First-principles data

| Compound | Space group | Theory | Density of states within about 0.2 eV of the Fermi energy [states/eV per atom] |
|---|---|---|---|
| ordered CdSe0.8Te0.2 | I4/mmm | r²SCAN+SOC | 0.129 |